With TASK, we obtain for H interstitial near the amorphous Y$_{2}$O$_{3}$/amorphous SiO$_{2}$ interface (5.6 Å into the amorphous Y2O3 from interface 2, bonded to 1 O + 1 Y at charge +1, bonded to 4 Y at charge -2) (remark: one site in one model; the glass itself may hold the carrier; its depth differs with its charge; the same calculation in HSE06 missed its lab check) a transition level above valence band of amorphous Y2O3 (-1/-2) of 5.09 eV.